formula & symmetry & system & functional & remark & result \\
\hline
MgTiPdIn & P4mm & Ge substituting for In, site fraction 1/8 & optPBE-vdW & - & substitution energy E$_{sub}$ -0.19 eV \\
Pd$_{5}$Sn & C2/m & (100) facet, slab thickness = 12.4 Å & HSE06 & - & density of states within about 0.2 eV of the Fermi energy 0.364 states/eV per atom \\
MgInBi & F-43m & neutral vacancy on the In sublattice, periodic cell with 24 atoms & PBEsol & - & theoretical gap between the highest occupied and lowest unoccupied levels 0.000 eV \\
La$_{3}$In$_{5}$ & Cmcm & - & r²SCAN & - & a-axis length 10.46 Å; b lattice parameter 8.475 Å; lattice parameter c 10.69 Å \\
Sn3Bi6Sb2As & C2/m & - & PBEsol & - & formation energy 0.05 eV/atom \\
iridium oxide & P4$_{2}$/mnm & Li substituting for Ir, site fraction 1/8 & HSE06 & - & substitution energy E$_{sub}$ -0.32 eV \\
CaRuPb2O6 & P21/c & neutral O vacancy (site 1 of 3), 40-atom cell, from the pure elements & PBEsol & - & ΔE$_{f}$ 2.74 eV \\
Cd5ZnS3Te3 & Cm & Ga substituting for Cd (site 2 of 5), 1 in 15 & LDA & - & theoretical widest gap in the density of states around E$_{F}$ 0.305 eV; theoretical gap between the highest occupied and lowest unoccupied levels 0.000 eV \\
cubic double perovskite strontium nickel molybdate & - & - & PBEsol & - & mass density 5.930 g/cm3; mean nearest-neighbour distance 2.089 Å; a-axis length 7.814 Å; average distance between Sr and its 12 nearest neighbours 2.763 Å \\
L12 Ni$_{3}$Sn & Pm-3m & - & r²SCAN-L & - & density of states within about 0.4 eV of the Fermi energy 0.830 states/eV per atom \\
ordered Hf$_{0.5}$Ti$_{1.5}$Al & P-3m1 & Ga substituting for Al, site fraction 1/12 & HSE06 & - & substitution energy E$_{sub}$ -0.22 eV \\
Ti2NbRuAl4 & Pmmm & Ta substituting for Nb, 1 in 4 & PBEsol & - & density of states within about 0.4 eV of the Fermi energy 0.642 states/eV per atom \\
thorium nitride fluoride & R-3m & (10-10) facet, slab thickness = 4.6 Å & r²SCAN & - & IP 3.71 eV \\
barium uranate & Pbcm & neutral F in an interstitial position, periodic cell with 24 atoms & DD-RSH-CAM & doubtful & theoretical widest gap in the density of states around E$_{F}$ 3.963 eV \\
DySI & Pmmn & - & rVV10 & not the ground state & atomic volume 34.0 Å³ per atom \\
Bi$_{2}$Si$_{3}$O$_{9}$ & P6$_{3}$/m & W substituting for Si, site fraction 1/6 & LDA & - & net spin magnetisation per cell 2 μB; largest single-site spin moment (m$_{max}$) 1.338 μB \\
TiPdSi & P-62m & - & PET-MAD-S 1.6 (machine-learned potential) & - & bulk elastic modulus 170 GPa \\
ordered Mg$_{0.4}$Cd$_{0.3}$Hg$_{0.3}$S$_{0.2}$Se$_{0.8}$ & Pm & - & r²SCAN & - & mass density 5.274 g/cm3; mean nearest-neighbour distance 2.584 Å; a-axis length 7.363 Å; b lattice parameter 4.263 Å; lattice parameter c 17.55 Å; conventional unit cell angle β 97.95 degrees \\
Ti3WRu4 & R-3m & - & PBEsol & - & density of states within about 0.4 eV of the Fermi energy 1.077 states/eV per atom \\
MoCoNi & P3m1 & (11-20) surface, 5.2 Å film & PBEsol & - & density of states within about 0.2 eV of the Fermi energy 1.365 states/eV per atom; degree of spin polarisation around E$_{F}$ -32.94 %; largest single-site spin moment (m$_{max}$) 1.393 μB \\
Ba$_{5}$Al$_{5}$Si & P-6m2 & neutral vacancy on the Ba sublattice (16-fold site), periodic cell with 44 atoms & r²SCAN & - & density of states within about 0.4 eV of the Fermi energy 0.508 states/eV per atom \\
Ti$_{2}$Ag & I4/mmm & (100) facet, slab thickness = 5.8 Å & r²SCAN & - & mean nearest-neighbour distance 2.751 Å; slab thickness d between the centres of the outermost atoms 4.269 Å; minimum nearest-neighbour distance 2.684 Å \\
La$_{2}$Pt$_{3}$InSi$_{4}$ & C222 & Ge substituting for Si (site 3 of 3), site fraction 1/12 & rev-vdW-DF2 & - & density of states within about 0.4 eV of the Fermi energy 0.304 states/eV per atom \\
δ′-NbN & P63/mmc & W substituting for Nb, 1 in 18 & BLYP & - & density of states within about 0.4 eV of the Fermi energy 0.189 states/eV per atom \\
PdSe6I2 & P-1 & sheet, 3 layers & HSE03 & - & conduction band minimum below the vacuum level 4.49 eV \\
Ni$_{5}$Si & Pmmn & (010) facet, slab thickness = 10.9 Å & PBEsol & - & E$_{vac}$ − E$_{F}$ 4.65 eV \\
La$_{5}$Ga$_{2}$ & C2/c & In substituting for Ga, site fraction 1/8 & r²SCAN+SOC & doubtful: it includes the strain energy of another functional's geometry & substitution energy E$_{sub}$ -0.02 eV \\
ordered In$_{0.5}$Ga$_{0.5}$BN$_{2}$ & I-42m & neutral vacancy on the In sublattice, periodic cell with 32 atoms & r²SCAN+rVV10 & - & net spin magnetisation per cell 3 μB; largest single-site spin moment (m$_{max}$) 0.502 μB \\
Sc$_{2}$MnS$_{4}$ & C2/m & Fe substituting for Mn, site fraction 1/4 & LC-ωPBE & - & theoretical widest gap in the density of states around E$_{F}$ 6.702 eV; theoretical gap between the highest occupied and lowest unoccupied levels 6.702 eV; net spin magnetisation per cell 1 μB; largest single-site spin moment (m$_{max}$) 4.555 μB \\
PtRh$_{4}$Ni$_{3}$ & Pmm2 & - & r²SCAN & - & atomic volume 13.0 Å³ per atom \\
ordered In$_{0.25}$Al$_{0.75}$As$_{0.25}$Sb$_{0.75}$ & Amm2 & neutral Al antisite on the In site, 32-atom simulation cell, with respect to the elemental phases & PBEsol & - & ΔE$_{f}$ -0.17 eV \\
K$_{2}$Na$_{2}$ThO$_{4}$ & C2/m & Ca substituting for K, site fraction 1/6 & PBEsol & - & substitution energy E$_{sub}$ -1.23 eV \\